DFT results

ordered Ba2GeSe0.5S3.5 (P1), cell parameters taken from Ba4Si2SeS7 / r²SCAN (remark: without LO-TO splitting) / highest phonon wavenumber at q = 0 (without LO–TO splitting): 408 cm^-1
Ni7Ge (Fm-3m), biaxially strained by +2.4% in the (001) plane / r²SCAN / density ρ: 9.109 g/cm^3 / mean distance to the closest neighbouring atom: 2.478 Å / minimum distance from Ge to its nearest neighbors: 2.478 Å / largest Ge–ligand distance in the first coordination shell: 2.541 Å / strain component in the direction normal to (001): -2.802 %
CdCaTe2 (P4/mmm) / GGA-PBEsol / incompressibility: 46 GPa
CdHgZnS3 (Pmm2) / Stillinger-Weber (force field) / lowest optical-branch frequency at the BZ center (negative for an imaginary mode): 43.18 cm^-1
In2Ga2AsP2Sb (P2), -2% biaxial strain in the (100) plane / HISS / calculated VBM–CBM gap: 1.1 eV
NiAs-type SnCu (P63/mmc), -1% biaxial strain in the (0001) plane / r²SCAN / strain component in the direction normal to (0001): 0.776 %
CaIrCuZn (R3m) / LDA / DOS within ~0.2 eV of E_F: 0.431 states/eV per atom / average Fermi velocity: 5.162 10⁵ m/s
GeSSe (I212121) / HSE06 / calculated VBM–CBM gap: 3.0 eV
Ba3Lu4O9 (R-3) / GGA-PBEsol / directionally averaged hole effective mass (harmonic mean): 1.376 m₀ / Hill shear modulus: 56.91 GPa / modulus of elasticity (Hill average): 147.4 GPa / C11: 207.8 GPa / C12: 87.99 GPa
TaWMoAs3 (R3) / PBEsol+DMFT / maximum dynamically screened moment of a d shell in the paramagnetic state: 0.146 Bohr magnetons / highest instantaneous on-site magnetic moment of the d electrons: 1.767 Bohr magnetons / effective mass enhancement: 1.063
HgSiF6 (R-3) / rSCAN / calculated VBM–CBM gap: 3.7 eV
HfPdCuGa2 (I-4m2) / HSE12s+SOC / DOS within ~0.2 eV of E_F: 0.478 states/eV per atom
GaAl2AsN2 (P3m1) / PET-OMat-S (machine-learned potential) / formation enthalpy: -0.6 eV per atom
Ca2RhAuN (P4/mmm) / HSE06 / DOS within ~0.2 eV of E_F: 0.317 states/eV per atom / Hill shear modulus: 45.92 GPa / modulus of elasticity (Hill average): 116.7 GPa / C11: 129.5 GPa / C12: 28.80 GPa / C13: 46.08 GPa
Ba2ZrPbO6 (Fm-3m) / TM (remark: doubtful) / directionally averaged hole effective mass (harmonic mean): 1.293 m₀
Li2TlAsSe4 (I-42m) / r²SCAN / formation enthalpy: -0.7 eV per atom